DFT results

When a C atom (bonded to 3 H and N; one of 6 alike) of intact adsorbed HfCp(NMe2)3 on bare Cu2O(111) (coverage 0.81 per nm²) is calculated with r2SCAN ΔSCF on r2SCAN+rVV10 geometries (remark: its lab check passed, but had no case like this; another termination may be more stable; the surface is metastable, as it has a lower form; partly dissociated, with a bond stretched by over 18%), the C 1s BE (vs. E_vac of the adsorbate-free surface, one-point calibration to experiment) is 290.23 eV. We ran one-shot HSE06 on r2SCAN+rVV10 orbitals and geometries on an isolated slab with 8 metal-atom layers built from bulk ferroelectric Pca21 ZrO2 in the (101) orientation (polar axis: c, surface substitution: one O by 2 F, substitutions per face: 2, cell area: 37 Å²) (remark: not checked against measurements; includes the effect of the field from its faces' net charge; the bare film is only metastable; it may have no barrier to the lower form; only metastable) and found that its ΔE_rxn per O exchanged for 2 F (clean-slab reference, HF consumed, H2O formed, negative if favored) is -2.383 eV.